DFT results

At the SevenNet-l3i5 (machine-learned potential) level, trigonal BiHgNaF6 (#143) (remark: without LO-TO splitting) shows a highest-frequency Γ mode without LO–TO splitting of 412 cm⁻¹. At the HSEsol level, monoclinic VCuLi2S3Se (#8) shows a G_VRH of 8.91 GPa, a Hill Young's modulus EH of 22.93 GPa, a highest zone-center phonon frequency of the computed cell of 517.8 cm⁻¹, an energy relative to the composition-weighted average of Cu3VS3Se and Li3VS3Se in their R3m forms of -2.907 meV/atom, a Poisson's ratio (Voigt–Reuss–Hill average) of 0.286 and a longitudinal sound speed in the polycrystalline material of 3.354 km/s. At the r2SCAN meta-GGA level, rhombohedral Co3CdO4 (#160) (remark: not the ground state) shows a mass density of 5.762 g/cm³, a ⟨dNN⟩ of 1.977 Å, a lattice parameter a of 3.281 Å, a c lattice constant of 32.75 Å and an average of the 4 shortest interatomic distances from the Co site of 1.981 Å. At the PBEsol+D3 level, AgBiF4 (I41/amd) shows a conduction-band effective mass of 1.04 m_e. According to r2SCAN meta-GGA, ZnLaNi2As2 (P-3m1) has an average DOS within approximately ±0.2 eV of the Fermi level of 0.607 states/eV per atom, a direction-averaged Drude plasma frequency of 3.338 eV, a ħω_p,ab of 3.458 eV, a Drude plasma frequency for light polarized along c of 3.085 eV, a directionally averaged resistivity–mean free path product of 15.97 10⁻¹⁶ Ω m² and a basal-plane ρλ of 15.58 10⁻¹⁶ Ω m². According to HSE06 hybrid DFT, monoclinic In2AgS3I (#8) has an average of the 4 shortest interatomic distances from the In site of 2.515 Å. According to HSE06 hybrid DFT, rhombohedral MoWTaAs3 (#146) has an average DOS within approximately ±0.2 eV of the Fermi level of 0.479 states/eV per atom. At the r2SCAN meta-GGA level, tetragonal In2ZrHfSc4 (#139) shows a volume per atom of 23.0 Å3/atom. According to r2SCAN+D3(BJ), orthorhombic SeOF2 (#29) (under an applied pressure of 2 GPa) (remark: without LO-TO splitting) has a highest-frequency Γ mode without LO–TO splitting of 945 cm⁻¹. At the MS-PBEl level, hcp Ru (uniaxial strain ∥ [1-100]: -1%) shows an average DOS within approximately ±0.2 eV of the Fermi level of 0.755 states/eV per atom, a mean magnitude of the group velocity on the Fermi surface of 6.778 10⁵ m/s, a total energy per atom referenced to zero strain of 2.510 meV/atom and a uniaxial stress (tension positive) of -5.802 GPa. According to DFT (PBEsol), orthorhombic Ti2Mg2SrO7 (#44) (under an applied pressure of 12 GPa) has a volume per atom of 10.2 Å3/atom. At the r2SCAN+D3(BJ) level, BeCdGeS4 (I-4) shows a relative permittivity εr (electronic contribution, averaged over directions) of 5.605, a long-wavelength index of refraction (isotropic average) of 2.368 and a ne − no of -0.031. According to HSE06 hybrid DFT, tetragonal Ag4LiCl5 (#87) has a computed bandgap of 2.69 eV. According to r2SCAN meta-GGA, TiNbCoAl5 (P4/mmm) has a formation energy of -0.29 eV per atom. At the DFT-LDA level, rhombohedral KB2AsO6 (#148) shows a computed bandgap of 3.60 eV. At the rev-vdW-DF2 level, InGa4P2As3 (R3m) shows a computed bandgap of 0.42 eV. At the r2SCAN meta-GGA level, cubic ZnPt6Sb (#225) shows a formation energy of -0.29 eV per atom. According to BEEF-vdW, hexagonal Nb2ZnB6 (#191) (remark: without LO-TO splitting) has a highest-frequency Γ mode without LO–TO splitting of 856 cm⁻¹. At the GFN1-xTB (tight binding) level, rhombohedral Pb5Se4Te (#166) (under an applied pressure of 6 GPa) (remark: without LO-TO splitting) shows a highest-frequency Γ mode without LO–TO splitting of 200 cm⁻¹. At the HSE06 hybrid DFT level, tetragonal Cu2Mg2Sr (#139) shows a stiffness matrix element C33 of 54.40 GPa, a stiffness matrix element C44 of 20.49 GPa, a Poisson's ratio (Voigt–Reuss–Hill average) of 0.390, a longitudinal sound speed in the polycrystalline material of 3.740 km/s, a shear sound speed (polycrystalline) of 1.590 km/s and a Debye temperature (elastic) of 188.5 K. At the DFT (PBEsol) level, orthorhombic VZrHf2N4 (#25) shows a bulk modulus K of 276 GPa. According to MACE-MPA-0 (machine-learned potential), tetragonal Y2La3Mg (#123) (uniaxial strain ∥ [110]: +1.5%) has a lowest zone-center optical phonon frequency (negative if imaginary) of 50.25 cm⁻¹. According to DFT (PBEsol), CrB-type ScSi has an average DOS within approximately ±0.2 eV of the Fermi level of 0.520 states/eV per atom, a mean magnitude of the group velocity on the Fermi surface of 4.217 10⁵ m/s, a direction-averaged Drude plasma frequency of 3.926 eV and a directionally averaged resistivity–mean free path product of 14.61 10⁻¹⁶ Ω m². According to PBEsol+SOC, trigonal Ce2O2S (#164) has an average DOS within approximately ±0.2 eV of the Fermi level of 2.094 states/eV per atom, a largest atomic spin magnetic moment of 0.802 μ_B and a largest single-atom μ_orb (magnitude) of 0.659 μ_B. According to HSE06 hybrid DFT, monoclinic PbSi5 (#12) (+1.2% (001) biaxial strain) has a volume per atom of 23.2 Å3/atom. According to HSE06 hybrid DFT, SrPtTeO6 (P312) (-3% biaxial strain in the (0001) plane) has a computed bandgap of 4.41 eV. At the DFT (PBEsol) level, rhombohedral In2BiRbCl6 (#146) shows a formation energy of -1.14 eV per atom. At the DFT (PBEsol) level, Ba4CuZn (P4/mmm) (remark: without LO-TO splitting) shows a highest-frequency Γ mode without LO–TO splitting of 113 cm⁻¹. According to r2SCAN meta-GGA, Y2ZnGa (P4/mmm) has a formation energy of -0.55 eV per atom. At the r2SCAN+SOC level, monoclinic Al4Au4Sc2YLa (#12) shows an average DOS within approximately ±0.4 eV of the Fermi level of 0.464 states/eV per atom. According to OFR2, orthorhombic Sc4As3Se (#65) has an average DOS within approximately ±0.2 eV of the Fermi level of 0.242 states/eV per atom. At the PBEsol+U level, rhombohedral Fe3Ti2P2 (#160) shows a harmonic mean of the directional hole effective masses of 0.644 m_e.